Computed values

Within r²SCAN+rVV10, the etch step (*O)2Si(OH)2 + H2O(g) → (*O)Si(OH)3 + *OH (H2O breaking the Si-O back bond; once the site has reacted with 1 H2O) on hydroxylated α-quartz SiO2(10-10) with 7.6 vicinal silanols nm⁻² (cell area 1.31 nm²) (remark: not checked against measurements) is found to have an adsorption energy of the pre-reaction complex (negative if exothermic) of -0.68 eV, an energy of reaction (infinitely separated reactants to product) of -0.05 eV and an energy change on forming the product from the separated reactants at the most favourable site identified of -0.37 eV.